Simulation summary

DFT-r2SCAN run on Ca3ZnO (Pm-3m), (210) surface finished: electron work function = 2.85 eV
DFT-r2SCAN run on double perovskite Sr₂NiMoO₆ (No. 87) finished: magnetic moment per atom = 0.00 μB per atom
Boltzmann equation in r2SCAN run on BaSiN2 (Cmce) finished: r2SCAN coherence fraction κ_C/(κ_P + κ_C) at 300 K = 2.99 %, lattice thermal conductivity anisotropy ratio κ_max/κ_min at 300 K (BTE, r2SCAN) = 2.62, lattice contribution to the thermal conductivity along the least conducting axis at 300 K, calculated by solving the BTE with the r²SCAN functional = 3.86 W/(m K), mode-averaged phonon linewidth normalized by frequency at 300 K with the r2SCAN meta-GGA = 1.3 %, lattice thermal conductivity (κ_xx + κ_yy + κ_zz)/3 at 300 K (r2SCAN, BTE) = 7.71 W/(m K)
r2SCAN0 run on monoclinic cadmium aluminum oxide CdAl₄O₇ (No. 15) finished: calculated direct band gap = 6.15 eV, calculated energy gap including spin-orbit interaction = 6.15 eV, density ρ = 3.85 g/cm³, decomposition energy (negative if stable) = 22 meV atom⁻¹
DFT-r2SCAN run on rhombohedral ScCr(BO₃)₂ (No. 148) finished: Λ_50 at 300 K (phonon BTE, r2SCAN) = 52.1 nm, proportion of heat-carrying phonon scattering due to four-phonon interactions in an r2SCAN BTE calculation at 300 K = 3.2 %
DFT (LDA) run on InGa2Te3 (C2/m) finished: magnetic moment per atom = 0.00 μB per atom
DFT-r2SCAN run on cubic Mg₃Al₂Si₃O₁₂ (No. 230) finished: density ρ = 3.57 g/cm³, decomposition energy (negative if stable) = 17 meV atom⁻¹, E_coh = 6.13 eV per atom; vs experimental value: density 3.58 g/cm³ (garnet (pyrope), pure synthetic)
Boltzmann equation in the hybrid HSE06+D3 run on rhombohedral tin telluride Sn₂Te₃ (No. 166) (remark: relaxed again to a volume 8% smaller than its try's) finished: κ_C/(κ_P + κ_C) at 300 K (phonon BTE, HSE06) = 5.00 %, HSE06 mean relative line width of the phonon modes at 300 K from the Peierls-Boltzmann equation = 1.80 %
DFT-r2SCAN run on cubic Cu₂HfIn intermetallic (No. 225), (110) slab finished: surface energy σ = 1.57 J/m2
DFT-r2SCAN run on orthorhombic NiPd₄Al intermetallic (No. 65) finished: magnetic moment per atom = 0.00 μB per atom
DFT-r2SCAN run on Sc2Ir6B (Fm-3m) finished: formation energy per atom = -0.82 eV per atom
DFT-HSE06 run on ilmenite-type ZnTiO₃ finished: calculated energy gap = 4.77 eV; vs experimental value: band gap 3.06 eV
anisotropic Eliashberg theory in r2SCAN run on orthorhombic strontium nickel copper phosphide Sr₃Ni₂Cu₄P₆ (No. 71) finished: anisotropic Eliashberg T_c (r2SCAN, with any spin-orbit correction) = 0.1 K
DFT-PBEsol run on tetragonal titanium molybdenum telluride Ti₄MoTe₄ (No. 87), (120) slab finished: surface energy σ = 0.57 J/m2
DFT-r2SCAN run on rhombohedral Cu₄Zn₃Ga₂ intermetallic (No. 166) finished: volume per atom = 13.6 Å³ per atom
r2SCAN+rVV10 run on rhombohedral GeP₂Se₆ (No. 146) finished: formation energy per atom = -0.13 eV per atom
DFT-r2SCAN run on orthorhombic cesium copper chromium sulfide Cs₂CuCrS₄ (No. 70) (remark: the magnetic order is undecided) finished: magnetic moment per atom = 0.12 μB per atom
r2SCAN with the gap of VASP's G₀W₀@r2SCAN, with independent particles run on rock-salt CoO, gap: G0W0, wavelength: 193, period: 100, width: 30, height: 150 finished: film refractive index at 193 nm = 1.32, extinction coefficient κ of the film at a wavelength of 193 nm = 0.99
strained cells' stresses (r2SCAN+rVV10) run on tetragonal Zn₂SiSe₄ (No. 121) finished: P-wave modulus (AMSET input) = 79 GPa
MPB, on r2SCAN with the gap of G₀W₀@r2SCAN run on orthorhombic Ag₂SiO₃ (No. 19), gap: G0W0 finished: min. wavelength for anomalous dispersion (negative β_2) in a waveguide = 821 nm
DFT-r2SCAN run on monoclinic sodium zinc platinum oxide Na₂ZnPtO₄ (No. 10), (111) slab finished: valence band maximum below the vacuum level = 4.40 eV
r2SCAN+rVV10 run on orthorhombic magnesium beryllium selenide MgBe₂Se₃ (No. 36), temperature: 300 finished: lattice contribution to the thermal conductivity at 300 K, maximized over direction (Boltzmann equation, r2SCAN functional) = 20.75 W/(m K), directionally averaged lattice thermal conductivity κ_l at 300 K for a monoisotopic composition (Peierls–Boltzmann equation, r2SCAN) = 21.89 W/(m K), proportion of heat-carrying phonon scattering due to four-phonon interactions in an r2SCAN BTE calculation at 300 K = 7.0 %, Λ_50 at 300 K (phonon BTE, r2SCAN) = 168.6 nm, lattice thermal conductivity along the a axis at 300 K from the Boltzmann transport equation with r2SCAN = 17.53 W/(m K), b-axis κ_l at T = 300 K obtained by solving the BTE with the r²SCAN functional = 20.41 W/(m K)
DFT-r2SCAN run on cubic MgSiO₃ perovskite finished: magnetic moment per atom = 0.00 μB per atom
r2SCAN+rVV10 run on LiGaGe (P63mc) finished: bulk modulus B = 63 GPa
DFT-r2SCAN run on orthorhombic indium telluride InTe₂ (No. 63), (021) slab finished: electron work function = 5.25 eV
r2SCAN+rVV10 run on monoclinic rubidium tin antimonide RbSn₂Sb₂ (No. 12) finished: volume per atom = 34.5 Å³ per atom
r2SCAN+rVV10 run on cubic Na₁₀CaSn₁₂ intermetallic (No. 217) finished: calculated direct band gap = 0.95 eV
r2SCAN+U run on tetragonal vanadium molybdenum oxide VMo₂O₆ (No. 136) finished: calculated energy gap = 0.00 eV
r2SCAN+rVV10 run on rhombohedral indium tin sulfide In₄SnS₈ (No. 160) finished: formation energy per atom = -0.70 eV per atom
r2SCAN+rVV10 run on Mg3P2 (P42/nmc) finished: modulus of elasticity in shear = 29 GPa, E = 75 GPa
r2SCAN+rVV10 run on Li4BeCl6 (Cc) finished: density ρ = 1.91 g/cm³, decomposition energy (negative if stable) = 22 meV atom⁻¹, E_coh = 3.65 eV per atom
DFT-r2SCAN run on hexagonal calcium palladium germanide Ca₂PdGe₃ (No. 191) finished: r2SCAN resistivity of a square wire of width 8 nm at 300 K, including any spin-orbit correction = 37.2 uOhm cm, Drude relaxation time at 300 K (r2SCAN, with any spin-orbit correction) = 14.0 fs, Ziman resistivity ρ_e-ph at T = 77 K (r²SCAN plus SOC correction, if any) = 5.40 uOhm cm, ω_p (r2SCAN + SOC correction, if any) = 3.39 eV, r2SCAN phonon-limited temperature coefficient of resistivity α at 300 K with any correction for spin-orbit coupling = 0.356 % per K, ρ_max/ρ_min over directions (r2SCAN, SOC-corrected where applicable) = 1.35